Computed values

## Pt5Sn (R32)
r2SCAN results
interband imaginary permittivity ε″ at 3 eV: 12
interband imaginary permittivity ε″ at 5 eV: 6.9

## Cs2TiI2Cl4 (I4/mmm)
r2SCAN+rVV10 results
splitting of the top two valence bands: 0.00 eV